PBEsol+DMFT at 600 K gives FeSi2O6 in C2/c (double counting: following, bands: pbesol, kelvin: 600) a relative spectral weight of the magnetic ions at the poorer edge of that gap of 48 %. r2SCAN+DMFT at 600 K predicts that Cr12O17 in C2 (double counting: following, bands: r2scan, kelvin: 600) has a relative spectral weight of the magnetic ions at the poorer edge of that gap of 60 %. PBEsol+DMFT at 600 K predicts that NiY₃BS₇ in P6₃, No. 173 (double counting: following, bands: pbesol, kelvin: 600) has a relative spectral weight of the magnetic ions at the poorer edge of that gap of 28 %. PBEsol+DMFT at 600 K predicts that MoMgNa₂O₄ in Pmn2₁, No. 31 (double counting: following, bands: pbesol, kelvin: 600) has a relative spectral weight of the magnetic ions at the poorer edge of that gap of 77 %. PBEsol+DMFT at 600 K gives NiAl₃O₈H₄ in P2₁, No. 4 a relative spectral weight of the magnetic ions at the poorer edge of that gap of 47 %. PBEsol+DMFT at 600 K gives spinel Rh₂CoO₄ a relative spectral weight of the magnetic ions at the poorer edge of that gap of 3 %. r2SCAN+DMFT at 600 K predicts that GeV₂O₆ in P4₂/mnm, No. 136 (double counting: following, bands: r2scan, kelvin: 600) has a relative spectral weight of the magnetic ions at the poorer edge of that gap of 88 %. PBEsol+DMFT at 600 K gives NiZnBO₄ in Pnma, No. 62 (double counting: following, bands: pbesol, kelvin: 600) a relative spectral weight of the magnetic ions at the poorer edge of that gap of 44 %. r2SCAN+DMFT at 600 K gives alpha-MnMoO4-type CrVO4 in C2/m a relative spectral weight of the magnetic ions at the poorer edge of that gap of 31 %. PBEsol+DMFT at 600 K gives K2NiF4-type Ba2RuO4 in I4/mmm a relative spectral weight of the magnetic ions at the poorer edge of that gap of 0.00 %. PBEsol+DMFT at 600 K gives CoZnCa₃O₆ in C2/c, No. 15 a relative spectral weight of the magnetic ions at the poorer edge of that gap of 68 %. PBEsol+DMFT at 600 K predicts that Ni₂KO₄ in P2₁/m, No. 11 (double counting: following, kelvin: 600) has a relative spectral weight of the magnetic ions at the poorer edge of that gap of 0.00 %. PBEsol+DMFT at 600 K predicts that BiFeO3 in P4mm has a relative spectral weight of the magnetic ions at the poorer edge of that gap of 0.00 %. PBEsol+DMFT at 600 K predicts that CoAgF₅ in C2/c, No. 15 (double counting: following, bands: pbesol, kelvin: 600) has a relative spectral weight of the magnetic ions at the poorer edge of that gap of 17 %. r2SCAN+DMFT at 600 K predicts that CrIn₂O₅ in Pnma, No. 62 (double counting: following, bands: r2scan, kelvin: 600) has a relative spectral weight of the magnetic ions at the poorer edge of that gap of 0.00 %. PBEsol+DMFT at 600 K predicts that Cr₃O₄ in I4₁/amd, No. 141 (double counting: following, kelvin: 600) has a relative spectral weight of the magnetic ions at the poorer edge of that gap of 33 %.